First-principles data

When Cl on S's site in Au3SbS3 (R3c) is calculated with r2SCAN with HSE06 band edges, the (0/+) defect level above the top of the valence band is 1.26 eV, the donor ionization energy (0/+) is 0.75 eV, the acceptor ionization energy (−/0) is 1.72 eV and the (−/0) defect level below the bottom of the conduction band is 0.29 eV. When the (103) surface of tetragonal LaScSb (I4/mmm) (outermost layer Sc, subsurface Sb) is calculated with r2SCAN+rVV10, the workfunction is 3.29 eV. When the (101) surface of tetragonal ThRh4B4 (P4_2/nmc) (outermost layer half a plane of Th2B2, subsurface Rh) is calculated with r²SCAN, the mean of the two principal surface stresses (tension positive) is 2.6 N/m. We ran r2SCAN with HSE06 band edges on Si on Sb's site in Sr2SmSbO6 (P21/c) (remark: further charges may be stable) and found that its unpaired electron count at charge 0 is 1 and its unpaired electron count at charge -1 is 0.00. When a Ga_Zr-Ge_Zr pair in monoclinic ZrO2 is calculated with PBE0 (remark: the host may rearrange around Ga_Zr–Ge_Zr(+1); the host may rearrange around Ga_Zr–Ge_Zr(+2)), the (+/2+) defect level above the top of the valence band is 0.76 eV. When the (001) surface of tetragonal CaCo2P2 (I4/mmm) (outermost layer Ca, subsurface P) is calculated with r²SCAN, the workfunction is 2.82 eV. We ran PBE0 on In on Ga's site next to a vacancy of O in β-Ga2O3 (C2/m) and found that its binding energy of the complex (isolated defects minus complex) for (In_Ga-V_O) (q = +2) from In_Ga (q = 0) + V_O (q = +2) is -0.04 eV and its binding energy of the complex (isolated defects minus complex) for (In_Ga-V_O) (q = 0) from In_Ga (q = 0) + V_O (q = 0) is 0.28 eV. When Co_In in rhombohedral ZnInGaO4 (R3m) is calculated with HSE06 (remark: further charges may be stable), the full width at half maximum of the emission band at 300 K for electron capture at charge +1 is 0.50 eV.